{"compound": "zinc-blende GaP", "space_group": "No. 216", "system": "interstitial boron atom (Bᵢ), best-case growth conditions for incorporation, μ_B = -0.2 eV with the elemental standard state as zero", "method": "r2SCAN with HSE06 band edges", "remark": "a lower state may be missing; not checked against measurements", "formation energy with Fermi level at valence band top (charge +3) [eV]": 3.13, "formation energy with Fermi level at valence band top (charge +2) [eV]": 3.16, "formation energy with Fermi level at valence band top (charge +1) [eV]": 3.15, "formation energy with Fermi level at valence band top (charge 0) [eV]": 4.61, "formation energy with Fermi level at valence band top (charge -1) [eV]": 6.08, "formation energy with Fermi level at valence band top (charge -2) [eV]": 8.36}
{"compound": "tetragonal ordered AlSb₀.₅As₀.₅", "space_group": "No. 115", "system": "phosphorus atom occupying an arsenic lattice site (P_As), chemically ordered alloy, growth conditions giving the lowest formation energy, Δμ(P) = -0.98 eV, Δμ(As) = -0.74 eV with respect to elemental P and As", "method": "r2SCAN+rVV10 with HSE06 band edges", "remark": "not checked against measurements", "formation energy with Fermi level at valence band top (charge 0) [eV]": 0.16, "formation energy with Fermi level in mid gap [eV]": 0.16}
{"compound": "tetragonal ordered In₀.₅Al₀.₅P", "space_group": "No. 115", "system": "antimony atom occupying an aluminum lattice site (Sb_Al), optimal growth conditions for doping, Sb at 0 eV and Al at -1.49 eV on a chemical-potential scale where the pure elements are 0", "method": "r2SCAN with HSE06 band edges", "remark": "not checked against measurements", "formation energy with Fermi level at valence band top (charge +2) [eV]": -0.35, "formation energy with Fermi level at valence band top (charge +1) [eV]": 0.51, "formation energy with Fermi level at valence band top (charge 0) [eV]": 1.79, "formation energy with Fermi level at valence band top (charge -1) [eV]": 3.89, "formation energy with Fermi level at valence band top (charge -2) [eV]": 6.28, "formation energy with Fermi level in mid gap [eV]": 1.65}
{"compound": "zinc-blende BN", "system": "bismuth atom occupying a boron lattice site (Bi_B), μ_i = μ_i(pure element) for every species", "method": "DFT-HSE06", "remark": "not checked against measurements", "formation energy with Fermi level at valence band top (charge +2) [eV]": 11.57}
{"compound": "α-CaF₂", "system": "carbon atom occupying a fluorine lattice site (C_F), μ_i = μ_i(pure element) for every species", "method": "DFT-HSE06", "remark": "an unsure finite-size correction; not checked against measurements", "formation energy with Fermi level at valence band top (charge +5) [eV]": -6.84}
{"compound": "MgZnO2", "space_group": "Pmc21", "system": "B on Zn's site, an ordered alloy, in the growth that favours it most, with chemical potentials relative to the elements of -2.01 eV for B and 0 eV for Zn", "method": "r2SCAN with HSE06 band edges + a hydrogenic model with r2SCAN's band mass", "remark": "the host itself is unstable; the chemical potentials are unsure; not checked against measurements", "formation energy with Fermi level at valence band top (charge 0) [eV]": 2.23}
{"compound": "monoclinic BiSbTe₃", "space_group": "No. 10", "system": "magnesium atom occupying a bismuth lattice site (Mg_Bi), chemically ordered alloy, growth conditions giving the lowest formation energy, Δμ(Mg) = -1.96 eV, Δμ(Bi) = -0.54 eV with respect to elemental Mg and Bi", "method": "r2SCAN+rVV10 with HSE06 band edges + a hydrogenic model with r2SCAN's band mass", "remark": "an unsure finite-size correction; not checked against measurements", "formation energy with Fermi level at valence band top (charge 0) [eV]": 0.34}
{"compound": "tetragonal PbTiO₃", "space_group": "No. 99", "system": "palladium atom occupying a titanium lattice site (Pd_Ti), μ_i = μ_i(pure element) for every species", "method": "DFT-HSE06", "remark": "a hybrid suits this metal reservoir poorly; not checked against measurements", "formation energy with Fermi level at valence band top (charge -4) [eV]": 16.29}
{"compound": "cadmoselite (CdSe)", "system": "beryllium atom occupying a cadmium lattice site (Be_Cd), optimal growth conditions for doping, Be at -0.43 eV and Cd at 0 eV on a chemical-potential scale where the pure elements are 0", "method": "r2SCAN+rVV10 with HSE06 band edges", "remark": "not checked against measurements", "formation energy with Fermi level at valence band top (charge +2) [eV]": 1.09, "formation energy with Fermi level at valence band top (charge 0) [eV]": 0.42, "formation energy with Fermi level in mid gap [eV]": 0.42}
{"compound": "hexagonal La₂O₃", "system": "interstitial platinum atom (Ptᵢ), best-case growth conditions for incorporation, μ_Pt = 0 eV with the elemental standard state as zero", "method": "r2SCAN with HSE06 band edges", "remark": "a lower state may be missing; not checked against measurements", "formation energy with Fermi level at valence band top (charge -1) [eV]": 8.31, "formation energy with Fermi level in mid gap [eV]": 3.89}
{"compound": "tetragonal ZrSiO₄", "space_group": "No. 141", "system": "cerium atom occupying a silicon lattice site (Ce_Si), μ_i = μ_i(pure element) for every species", "method": "DFT-HSE06", "remark": "a hybrid suits this metal reservoir poorly; not checked against measurements", "formation energy with Fermi level at valence band top (charge -3) [eV]": 19.35}
{"compound": "zinc-blende BP", "space_group": "F-43m", "system": "Br on P's site, in the growth that favours it most, with chemical potentials relative to the elements of -1.08 eV for Br and -0.7 eV for P", "method": "r2SCAN with HSE06 band edges", "remark": "not checked against measurements", "formation energy with Fermi level at valence band top (charge +2) [eV]": 3.90, "formation energy with Fermi level at valence band top (charge +1) [eV]": 4.77, "formation energy with Fermi level at valence band top (charge 0) [eV]": 6.26, "formation energy with Fermi level in mid gap [eV]": 5.75}
{"compound": "tetragonal ordered Mg₀.₅Zn₀.₅Se", "space_group": "No. 115", "system": "platinum atom occupying a zinc lattice site (Pt_Zn), chemically ordered alloy, growth conditions giving the lowest formation energy, Δμ(Pt) = -0.2 eV, Δμ(Zn) = -1.09 eV with respect to elemental Pt and Zn", "method": "r2SCAN+rVV10 with HSE06 band edges", "remark": "not checked against measurements", "formation energy with Fermi level at valence band top (charge +2) [eV]": 1.34, "formation energy with Fermi level at valence band top (charge +1) [eV]": 1.37, "formation energy with Fermi level at valence band top (charge 0) [eV]": 2.17, "formation energy with Fermi level at valence band top (charge -1) [eV]": 3.96, "formation energy with Fermi level at valence band top (charge -2) [eV]": 6.39, "formation energy with Fermi level in mid gap [eV]": 2.17}
{"compound": "trigonal LiNbO₃", "system": "indium atom occupying a niobium lattice site (In_Nb), μ_i = μ_i(pure element) for every species", "method": "DFT-HSE06", "remark": "a hybrid suits this metal reservoir poorly; not checked against measurements", "formation energy with Fermi level at valence band top (charge 0) [eV]": 8.43}
{"compound": "InAl3P4", "space_group": "P-43m", "system": "Ga on In's site, an ordered alloy, in the growth that favours it most, with chemical potentials relative to the elements of -1.05 eV for Ga and -0.76 eV for In", "method": "r2SCAN with HSE06 band edges", "remark": "not checked against measurements", "formation energy with Fermi level at valence band top (charge 0) [eV]": -0.05, "formation energy with Fermi level in mid gap [eV]": -0.05}
{"compound": "monoclinic WO₃", "space_group": "No. 14", "system": "platinum atom occupying a tungsten lattice site (Pt_W), optimal growth conditions for doping, Pt at 0 eV and W at -5.96 eV on a chemical-potential scale where the pure elements are 0", "method": "r2SCAN with HSE06 band edges", "remark": "not checked against measurements", "formation energy with Fermi level at valence band top (charge +4) [eV]": 0.66, "formation energy with Fermi level at valence band top (charge +2) [eV]": 2.30, "formation energy with Fermi level at valence band top (charge +1) [eV]": 2.96, "formation energy with Fermi level at valence band top (charge 0) [eV]": 3.99, "formation energy with Fermi level at valence band top (charge -1) [eV]": 5.16, "formation energy with Fermi level at valence band top (charge -2) [eV]": 6.74}